rhombohedral Ta2WMo2O14 [R-3m, #166] by r2SCAN meta-GGA => high-frequency dielectric constant ε_∞ (r2SCAN) 4.71
rhombohedral ordered Hg0.2Cd0.8S [R3m, #160] by r2SCAN meta-GGA => high-frequency dielectric constant ε_∞ (r2SCAN) 6.19
tetragonal MgBe3O4 [I-42m, #121] by r2SCAN meta-GGA => high-frequency dielectric constant ε_∞ (r2SCAN) 2.94
orthorhombic Cu(N2)(AsF6) [P212121, #19] by r2SCAN meta-GGA => high-frequency dielectric constant ε_∞ (r2SCAN) 2.26
cubic Ag3TaS4 [P-43m, #215] by r2SCAN meta-GGA => high-frequency dielectric constant ε_∞ (r2SCAN) 4.41
SbTe2F6 [P-1] by r2SCAN meta-GGA => high-frequency dielectric constant ε_∞ (r2SCAN) 3.53
orthorhombic ordered Mg0.75Cd0.25O [Cmmm, #65] by r2SCAN meta-GGA => high-frequency dielectric constant ε_∞ (r2SCAN) 3.54
monoclinic CuSi2P3 [Cc, #9] by r2SCAN meta-GGA => high-frequency dielectric constant ε_∞ (r2SCAN) 12.68
hexagonal Be3B2N4 [P63mc, #186] by r2SCAN meta-GGA => high-frequency dielectric constant ε_∞ (r2SCAN) 4.47
rhombohedral ordered MgSe0.5S0.5 [R-3m, #166] by r2SCAN meta-GGA => high-frequency dielectric constant ε_∞ (r2SCAN) 5.33
orthorhombic Ta3Ir4Al2Sb3 [Fmm2, #42] by r2SCAN meta-GGA => high-frequency dielectric constant ε_∞ (r2SCAN) 16.13
trigonal SrLuMgGa2S6F [P312, #149] by r2SCAN meta-GGA => high-frequency dielectric constant ε_∞ (r2SCAN) 4.55
trigonal Mg11CdZn12O24 [P-3m1, #164] by r2SCAN meta-GGA => high-frequency dielectric constant ε_∞ (r2SCAN) 3.82
trigonal MgSnI4 [P-3m1, #164] by r2SCAN meta-GGA => high-frequency dielectric constant ε_∞ (r2SCAN) 4.84
triclinic MgS2O7 [P1, #1] by r2SCAN meta-GGA => high-frequency dielectric constant ε_∞ (r2SCAN) 2.35
trigonal MgPdTeO6 [P321, #150] by r2SCAN meta-GGA => high-frequency dielectric constant ε_∞ (r2SCAN) 7.01
rhombohedral ordered CdTe0.5S0.5 [R3m, #160] by r2SCAN meta-GGA => high-frequency dielectric constant ε_∞ (r2SCAN) 6.88
hexagonal Al3VN4 [P63/mmc, #194] by r2SCAN meta-GGA => high-frequency dielectric constant ε_∞ (r2SCAN) 9.73
Cu3ZnGa2Si5AsP12 [P1] by r2SCAN meta-GGA => high-frequency dielectric constant ε_∞ (r2SCAN) 11.96
Ca2Al6O11 [C2/m] by r2SCAN meta-GGA => high-frequency dielectric constant ε_∞ (r2SCAN) 3.06
monoclinic Ba3HfO4(O2) [P2/m, #10] by r2SCAN meta-GGA => high-frequency dielectric constant ε_∞ (r2SCAN) 3.84
orthorhombic KInH4 [Pnma, #62] by r2SCAN meta-GGA => high-frequency dielectric constant ε_∞ (r2SCAN) 2.86
monoclinic ZnSnP2 [Cm, #8] by r2SCAN meta-GGA => high-frequency dielectric constant ε_∞ (r2SCAN) 10.90 [experiment: ZnSnP2 (sphalerite, F-43m): electronic permittivity = 8.3]
cubic Ca4Al6O13 [I-43m, #217] by r2SCAN meta-GGA => high-frequency dielectric constant ε_∞ (r2SCAN) 2.60
tetragonal CuBe2GaSe4 [I-4, #82] by r2SCAN meta-GGA => high-frequency dielectric constant ε_∞ (r2SCAN) 6.89
tetragonal ZnBeSiO4 [I-4, #82] by r2SCAN meta-GGA => high-frequency dielectric constant ε_∞ (r2SCAN) 2.97
monoclinic LiMg2Al2PTe4 [P21, #4] by r2SCAN meta-GGA => high-frequency dielectric constant ε_∞ (r2SCAN) 5.79
Li4Sr3CaGa3AlN8 [Pm] by r2SCAN meta-GGA => high-frequency dielectric constant ε_∞ (r2SCAN) 5.38
rhombohedral Sc2Zr3S9 [R-3m, #166] by r2SCAN meta-GGA => high-frequency dielectric constant ε_∞ (r2SCAN) 7.69
Ca2WTeO8 [P2/c] by r2SCAN meta-GGA => high-frequency dielectric constant ε_∞ (r2SCAN) 3.60
zircon-type HfSiO4 by r2SCAN meta-GGA => high-frequency dielectric constant ε_∞ (r2SCAN) 3.70 [experiment: HfSiO4 (phase not stated): electronic permittivity = 3.8]
cubic CoScS [F-43m, #216] by r2SCAN meta-GGA => high-frequency dielectric constant ε_∞ (r2SCAN) 15.98